Simulation summary

ordered Sn0.25Si0.75O2 [C2/m, monoclinic] was studied in HSE06, where its computed lowest direct bandgap equals 5.511 eV. Within PBEsol, Cl3H4NPb [R3, rhombohedral] is found to have a computed lowest direct bandgap of 2.898 eV.